formula & space group & case & functional & remark & formation energy with the Fermi level at midgap [eV] \\
\hline
Sn$_{3}$TeSe$_{8}$ & R$\bar{3}$m & Te-on-Sn antisite defect (Te$_{\mathrm{Sn}}$), at the chemical potential limit most favorable to the defect & r2SCAN+rVV10 with HSE06 band edges & further charges may be stable; Its formation energy is below zero at every Fermi level, so either the crystal takes up this defect in bulk, or a competing phase that would limit it isn't listed & -0.14 \\